Simulation summary

Within DFT (r2SCAN), the (101) surface of CaCdW2O8 [I-4] is found to have a surface energy σ of 0.65 J/m2.
Within DD-r2SCANH with spin-orbit coupling, LiPbGaF6 [P-31c] is found to have a computed energy band gap of 8.27 eV.